Simulation summary

| crystal | space group | system | method | remark | result |
|---|---|---|---|---|---|
| La5Si4 | C2/m | - | GGA-PBEsol | - | average DOS within approximately ±0.2 eV of the Fermi level 0.875 states/eV per atom |
| Mo2AlN | P63/mmc | on the lattice of Mo2CrN | r2SCAN+rVV10 | - | average DOS within approximately ±0.2 eV of the Fermi level 0.678 states/eV per atom |
| Mo2CrPtN | P4/mmm | - | AM05+SOC | - | average DOS within approximately ±0.2 eV of the Fermi level 0.978 states/eV per atom; highest spin moment of any atom 0.582 μB; magnitude of the largest atomic orbital magnetic moment 0.010 μB |
| Bi2PS | R-3m | - | r²SCAN | doubtful | average DOS within approximately ±0.2 eV of the Fermi level 0.443 states/eV per atom |
| TaRh3B | Pm-3m | lattice fixed to that of HfRh3B | MVS | - | average DOS within approximately ±0.2 eV of the Fermi level 1.335 states/eV per atom |
| Pd4PtSe | C2/m | - | r²SCAN | - | average DOS within approximately ±0.2 eV of the Fermi level 0.710 states/eV per atom |
| AlB2-type molybdenum diboride | - | - | v2-sregTM | - | average DOS within approximately ±0.2 eV of the Fermi level 0.497 states/eV per atom; mean carrier speed at the Fermi energy 6.433 10⁵ m/s |
| ScCdGa | P-6m2 | lattice fixed to that of ScAgGa | r²SCAN | - | average DOS within approximately ±0.2 eV of the Fermi level 0.593 states/eV per atom; mean carrier speed at the Fermi energy 5.047 10⁵ m/s |
| FeRhCu | P4/nmm | - | r²SCAN | - | average DOS within approximately ±0.2 eV of the Fermi level 0.918 states/eV per atom; spin polarisation near the Fermi level -19.23 %; highest spin moment of any atom 2.953 μB |
| URhIn | P-62m | biaxially strained by +1.5% in the (0001) plane, cell otherwise fixed | r²SCAN | - | average DOS within approximately ±0.2 eV of the Fermi level 1.211 states/eV per atom; spin polarisation near the Fermi level 37.84 %; highest spin moment of any atom 2.258 μB |
| MnAu4CuGa2 | P4/mmm | - | rMS-RPBEl | not the ground state | average DOS within approximately ±0.2 eV of the Fermi level 0.300 states/eV per atom; spin polarisation near the Fermi level -3.59 %; highest spin moment of any atom 3.968 μB |
| UAuP2 | I4/mmm | - | LDA | - | average DOS within approximately ±0.2 eV of the Fermi level 1.360 states/eV per atom |
| Mg2HfZrIr2Ga2 | P-4m2 | - | GAM | - | average DOS within approximately ±0.2 eV of the Fermi level 0.408 states/eV per atom |
| Au2Pb3 | P63/mmc | -0.5% biaxial strain in the (0001) plane | vdW-DF | - | average DOS within approximately ±0.2 eV of the Fermi level 0.538 states/eV per atom; ΔE vs. the undeformed cell -0.113 meV per atom; mean in-plane stress (negative in compression) -0.206 GPa |
| MnCo2Ga3 | P4/mmm | - | HSE06 | - | average DOS within approximately ±0.2 eV of the Fermi level 0.243 states/eV per atom; spin polarisation near the Fermi level -16.22 %; highest spin moment of any atom 4.247 μB |
| MoNi2Zn | P4/mmm | - | LAK | - | average DOS within approximately ±0.2 eV of the Fermi level 0.666 states/eV per atom; mean carrier speed at the Fermi energy 3.826 10⁵ m/s |